Formula	Symmetry	System	Method	Result	measured
HfTaGaC	P3̄m1, No. 164	-	PET-MAD-S 1.6 (machine-learned potential)	lowest Γ-point phonon frequency excluding acoustic modes (imaginary reported as negative) 59.23 1/cm	-
NaKH₂	R3m, No. 160	-	DFT (PBEsol)	lowest Γ-point phonon frequency excluding acoustic modes (imaginary reported as negative) 72.40 1/cm; average ε_∞ 3.087; isotropically averaged refractive index n(λ → ∞) 1.757; n_e − n_o -0.017	-
Sb2Te3	P21/m	-	DFT (PBEsol)	lowest Γ-point phonon frequency excluding acoustic modes (imaginary reported as negative) 33.08 1/cm; average lattice thermal conductivity at 300 K 0.997 W/(m·K); directionally averaged lattice thermal conductivity at 300 K without isotope scattering 0.999 W/(m·K)	Sb2Te3 (R-3m): thermal conductivity 2.5 W/(m K)
TiZnBi	I4/mmm, No. 139	-	PET-OMat-S (machine-learned potential)	lowest Γ-point phonon frequency excluding acoustic modes (imaginary reported as negative) 54.21 1/cm	-
Rb3NbSeTe3	R3m	+1.2% biaxial strain in the (0001) plane	DFT (r2SCAN)	lowest Γ-point phonon frequency excluding acoustic modes (imaginary reported as negative) 33.39 1/cm; average ε_∞ 4.386; isotropically averaged refractive index n(λ → ∞) 2.094	-
AgCu₂AsTe₄	I4̄2m, No. 121	-	PET-MAD-S 1.6 (machine-learned potential)	lowest Γ-point phonon frequency excluding acoustic modes (imaginary reported as negative) 40.07 1/cm; average lattice thermal conductivity at 300 K 3.106 W/(m·K); κ_lat ⊥ c at 300 K 3.382 W/(m·K); c-axis component of the lattice thermal conductivity tensor at 300 K 2.554 W/(m·K); directionally averaged lattice thermal conductivity at 300 K without isotope scattering 3.131 W/(m·K)	-
TaIr₂Cu	I4/mmm, No. 139	biaxial ε_∥ = -0.8%, (001) plane	DFT (r2SCAN)	lowest Γ-point phonon frequency excluding acoustic modes (imaginary reported as negative) 135.5 1/cm	-
hexagonal-diamond Ge	P63/mmc	+2.4% biaxial strain in the (11-20) plane	optB88-vdW	lowest Γ-point phonon frequency excluding acoustic modes (imaginary reported as negative) 52.24 1/cm	-